C15H12F3N3 [#2] | r2SCAN+rVV10 shifted to the HSE06 gap | refractive index at long wavelengths 1.85 | electronic permittivity 3.41 | refractive index at 589 nm 1.95 | birefringence at long wavelengths 0.646 | birefringence at 589 nm 0.826 | onset of direct absorption at 1 per μm 3.17 eV
ZrIn2Sb [P4mm] | DFT (r2SCAN) | mean Bader basin volume (Zr) 17.4 Å³ | mean Bader basin volume (In) 24.1 Å³ | mean Bader basin volume (Sb) 29.4 Å³
Ag3S3Sr [#148] | DFT (r2SCAN) | mean Bader basin volume (Ag) 20.7 Å³ | mean Bader basin volume (Sr) 18.4 Å³ | mean Bader basin volume (S) 27.0 Å³
C24H30N4NiO2 [#2] | r2SCAN+SOC | valence spin splitting 0.00 meV | valence spin splitting coefficient α 0.00 eV Å | conduction spin splitting 0.00 meV | conduction spin splitting coefficient α 0.00 eV Å
CuRh3Zn4 [#139] | DFT (r2SCAN) | bulk modulus 179 GPa
N6TaY5 [#12] | DFT (r2SCAN) | absorption of a small sphere in water (400 to 700 nm) 11 μm²/μm³ | absorption of a small sphere in water (700 to 1350 nm) 32 μm²/μm³
K3Pu3S8Sn [#166] | r2SCAN+rVV10 | states at Fermi level with spin-orbit coupling 0.50 per eV per atom
HfMnAs [Pnma] | DFT (r2SCAN) | states at Fermi level with spin-orbit coupling 0.55 per eV per atom